First-principles data

The Ga–In complex (Ga$_{\mathrm{Si}}$–In$_{\mathrm{Si}}$) in elemental silicon-I (charge -1, spin 1/2, about C3v symmetry, nucleus: Si with 4 Si at 2.35 to 2.36 Å, 5.78 Å from the atom with the most spin, mean of 3 alike) was studied in PBEsol on HSE06 geometries (remark: the isotropic part lacks core polarization), where its ²⁹Si isotropic hyperfine coupling constant equals -13.3 MHz and its ²⁹Si dipolar hyperfine coupling T (A∥ = a$_{iso}$ + 2T) equals -1.93 MHz.
The Cl–vacancy complex (Cl$_{\mathrm{C}}$–Vac$_{\mathrm{Si}}$) in 4H-carborundum (4H polytype, charge +1, spin 1, on the hexagonal site of Si and the quasi-cubic site of C, about Cs symmetry, nucleus: Si with 4 C at 1.82 to 1.91 Å, 4.52 Å from the atom with the most spin) was studied in DD-PBE0 on HSE06 geometries (remark: the isotropic part lacks core polarization), where its ²⁹Si isotropic hyperfine coupling constant equals 9.41 MHz and its ²⁹Si dipolar hyperfine coupling T (A∥ = a$_{iso}$ + 2T) equals -0.81 MHz.